DFT results

silicon (Si), Te–vacancy pair (VSi–TeSi), charge 0, spin 1, about C3v symmetry, nucleus: Si with 4 Si at 2.35 to 2.37 Å, 2.37 Å from the atom with the most spin, mean of 6 alike by DD-PBE0 on HSE06 geometries (remark: the ground state is unsure) => spin density integrated over the atom's Voronoi cell 0.046 electrons
ferroelectric orthorhombic hafnium oxide, H in an interstitial position paired with O-site F (H$_\text{i}$–F$_\text{O}$), charge -1, spin 1/2, on the O site with 3 Hf at a mean 2.10 Å, about C1 symmetry, nucleus: F with 1 H at 2.09 Å and 4 Hf at 2.09 to 2.67 Å, part of the defect, 2.54 Å from the atom with the most spin by PBEsol on HSE06 geometries (remark: this charge is never the stable one; the electron may be partly the host's own) => spin density integrated over the atom's Voronoi cell 0.035 electrons
cubic Y2O3 (Ia-3), Al on Y's site, charge -1, spin 1/2, on the Y site with 6 O at a mean 2.28 Å, about C1 symmetry, nucleus: Y with 6 O at 2.22 to 2.47 Å, with the most spin by DD-PBE0 on HSE06 geometries => spin density integrated over the atom's Voronoi cell 0.204 electrons
ordered Hf$_{0.5}$Zr$_{0.5}$O$_{2}$ (#7), Hf-site Si paired with Hf-site Si (SiHf–SiHf), polar orthorhombic phase, Hf and Zr in alternate (001) planes, charge +1, spin 1/2, about C1 symmetry, nucleus: Si with 5 O at 1.68 to 1.81 Å, part of the defect, 1.81 Å from the atom with the most spin by DD-PBE0 on HSE06 geometries (remark: a lower, rearranged state exists) => spin density integrated over the atom's Voronoi cell -0.013 electrons
4H-SiC (P63mc), Be on C's site, 4H polytype, charge +1, spin 3/2, on the quasi-cubic site of C, about C3v symmetry, nucleus: Si with 4 C at 1.87 to 1.90 Å, 4.76 Å from the atom with the most spin, mean of 3 alike by PBEsol on HSE06 geometries (remark: this charge is never the stable one) => spin density integrated over the atom's Voronoi cell 0.017 electrons
rutile SnO2 (P42/mnm), Hg on Sn's site, charge -1, spin 1/2, about C2h symmetry, nucleus: Sn with 6 O at 2.03 to 2.08 Å, 3.74 Å from the atom with the most spin, mean of 4 alike by hybrid DFT (HSE06) => spin density integrated over the atom's Voronoi cell 0.001 electrons, integrated s spin density inside the atomic PAW sphere -0.001 electrons, d contribution to the site's PAW-sphere spin magnetisation 0.003 electrons, atomic f spin population ρ$_{f}$ (PAW sphere) 0.001 electrons
tetragonal zirconium silicate (ZrSiO$_{4}$) (#141), Zr-site Y paired with O-site F (YZr–FO), charge +1, spin 1/2, about C1 symmetry, nucleus: Si with 4 O at 1.60 to 1.67 Å, 1.67 Å from the atom with the most spin by DD-PBE0 on HSE06 geometries => spin density integrated over the atom's Voronoi cell -0.009 electrons
germanium (Ge), P–vacancy pair (VGe–PGe), at the measured lattice, charge 0, spin 1/2, about Cs symmetry, nucleus: Ge with 3 Ge at 2.46 to 2.48 Å, with the most spin by DD-PBE0 on HSE06 geometries (remark: probably depends on the cell's size; sensitive to the k-mesh) => spin density integrated over the atom's Voronoi cell 0.253 electrons
hexagonal lanthanum oxide (#164), vacancy on the O sublattice paired with O-site F (VO–FO), charge -1, spin 1, on the O site with 6 La at a mean 2.73 Å and the O site with 4 La at a mean 2.39 Å, about Cs symmetry, nucleus: La with 6 O at 2.38 to 2.85 Å, 3.68 Å from the atom with the most spin by hybrid DFT (HSE06) => spin density integrated over the atom's Voronoi cell 0.105 electrons, net p-electron spin within the atom's projector augmented-wave sphere 0.004 electrons, d contribution to the site's PAW-sphere spin magnetisation 0.041 electrons, atomic f spin population ρ$_{f}$ (PAW sphere) 0.008 electrons
zinc-blende GaAs (F-43m), N on As's site next to Sn on Ga's site, charge 0, spin 1/2, about C3v symmetry, nucleus: Sn with 1 N at 2.37 Å and 3 As at 2.67 to 2.68 Å, part of the defect, 2.37 Å from the atom with the most spin by hybrid DFT (HSE06) => spin density integrated over the atom's Voronoi cell 0.196 electrons, integrated s spin density inside the atomic PAW sphere 0.177 electrons, net p-electron spin within the atom's projector augmented-wave sphere 0.012 electrons, d contribution to the site's PAW-sphere spin magnetisation 0.004 electrons, atomic f spin population ρ$_{f}$ (PAW sphere) 0.004 electrons
hafnon (hafnium silicate), O-site N paired with O-site F (NO–FO), charge -1, spin 1/2, about Cs symmetry, nucleus: O with 1 Si at 1.65 Å and 2 Hf at 2.08 to 2.25 Å, 1.65 Å from the atom with the most spin, mean of 2 alike by r2SCAN on HSE06 geometries (remark: this charge is never the stable one) => spin density integrated over the atom's Voronoi cell 0.045 electrons
monoclinic zirconia (#14), Zr-site Ti paired with O-site C (TiZr–CO), charge -1, spin 1/2, on the O site with 4 Zr at a mean 2.21 Å, about C1 symmetry, nucleus: Zr with 6 O at 2.04 to 2.30 Å and 1 C at 2.35 Å, 2.35 Å from the atom with the most spin by hybrid DFT (HSE06) (remark: this charge is never the stable one) => spin density integrated over the atom's Voronoi cell 0.084 electrons, integrated s spin density inside the atomic PAW sphere 0.014 electrons, net p-electron spin within the atom's projector augmented-wave sphere 0.008 electrons, d contribution to the site's PAW-sphere spin magnetisation 0.048 electrons, atomic f spin population ρ$_{f}$ (PAW sphere) 0.002 electrons